{"formula": "monoclinic Ba₃IrO₆", "sg": "No. 12", "xc": "PBEsol+SOC", "largest local spin magnetic moment μ_spin [μB]": 1.204, "maximum magnitude of the site-projected orbital moment [μB]": 0.113}
{"formula": "monoclinic MgVI₄", "sg": "No. 12", "case": "spins 120° spiral", "xc": "rev-vdW-DF2", "largest local spin magnetic moment μ_spin [μB]": 2.549, "ΔE vs. the state converged from a ferromagnetic initial guess [meV per V atom]": 3.559}
{"formula": "CrAuSe4", "sg": "P2/m", "case": "spins parallel", "xc": "DFT (r2SCAN)", "largest local spin magnetic moment μ_spin [μB]": 2.797}
{"formula": "tetragonal Ba₂WCuO₆", "sg": "No. 139", "case": "+2% biaxial strain in the (001) plane", "xc": "hybrid DFT (HSE06)", "largest local spin magnetic moment μ_spin [μB]": 0.790}
{"formula": "cubic potassium manganese chloride", "case": "-1% biaxial strain in the (111) plane", "xc": "hybrid DFT (HSE06)", "largest local spin magnetic moment μ_spin [μB]": 4.566, "energy difference ΔE with respect to the unstrained lattice [meV atom⁻¹]": 0.953, "avg. in-plane stress (+ = tension) [GPa]": -0.603, "measured": "unstrained KMnCl3 (orthorhombic, Pnma): ordered moment = 3.78 μB (for Mn, 1.4 K)"}
{"formula": "tetragonal W₂MnRu₃", "sg": "No. 123", "xc": "DFT (r2SCAN)", "remark": "not the ground state; doubtful", "largest local spin magnetic moment μ_spin [μB]": 3.237}
{"formula": "trigonal NaBaVF₆", "sg": "No. 149", "case": "+1% biaxial strain in the (0001) plane, other dimensions held", "xc": "rSCAN", "largest local spin magnetic moment μ_spin [μB]": 1.822}
{"formula": "tetragonal ErAgTe₂", "sg": "No. 113", "case": "at 4 GPa", "xc": "hybrid DFT (HSE06)", "largest local spin magnetic moment μ_spin [μB]": 3.000}